Calculated properties

r2SCAN+D3(BJ) gives triclinic C₁₈H₁₄O₂Se₂ [P1̄, triclinic] (biaxial ε∥ = -1.5%, (001) plane) an average volume per atom of 10.5 Å³ per atom.
DFT-PBEsol gives rhombohedral BaAu₄Sb₂ [R3̄m, rhombohedral] an average volume per atom of 23.6 Å³ per atom.
DFT-r2SCAN predicts that tetragonal PbSiP₂ [I4̄2d, tetragonal] has an average volume per atom of 22.6 Å³ per atom.
DFT-HSE06 predicts that tetragonal ordered Ga₀.₅Sc₀.₅BN₂ [I4̄m2, tetragonal] has an average volume per atom of 10.4 Å³ per atom.
SCAN gives GaBN2 [R3m] an average volume per atom of 8.6 Å³ per atom.
DFT-r2SCAN gives Pb2BiTaO6 [Pmm2] an average volume per atom of 16.9 Å³ per atom.
DFT-r2SCAN predicts that orthorhombic Zr₂TaVGe₂ [Immm, orthorhombic] has an average volume per atom of 17.7 Å³ per atom.
DFT-r2SCAN predicts that tetragonal ordered Mg₀.₅Cd₀.₅Se [I4̄2d, tetragonal] has an average volume per atom of 27.5 Å³ per atom.
MEAM (force field) predicts that orthorhombic Co₅Ni₃ [Cmmm, orthorhombic] (+1.5% [100] uniaxial strain) has an average volume per atom of 11.1 Å³ per atom.
DFT-HSE06 gives monoclinic CdSr₂O₃ [C2/c, monoclinic] an average volume per atom of 15.6 Å³ per atom.
EAM (force field) gives rhombohedral Ta₂Mo₅ [R3̄m, rhombohedral] (biaxial ε∥ = -1%, (101̄0) plane) an average volume per atom of 16.0 Å³ per atom.
DFT-PBEsol gives orthorhombic MnFe [Cmmm, orthorhombic] (remark: doubtful) an average volume per atom of 10.4 Å³ per atom.
DFT-r2SCAN predicts that tetragonal Na₂AlH₅ [P4/mmm, tetragonal] (biaxial ε∥ = +1.2%, (110) plane) has an average volume per atom of 12.1 Å³ per atom.
DFT-r2SCAN gives Li2RuO3 [C2/m] an average volume per atom of 8.5 Å³ per atom.
DFT-HSE06 predicts that tetragonal ordered In₀.₇₅Al₀.₂₅As₀.₅Sb₀.₅ [P4̄m2, tetragonal] has an average volume per atom of 29.9 Å³ per atom.
CHGNet 0.3.0 (machine-learned potential) gives rhombohedral Nb₃W₃Ga₂ [R32, rhombohedral] (biaxial ε∥ = +1.5%, (112̄0) plane) an average volume per atom of 16.9 Å³ per atom.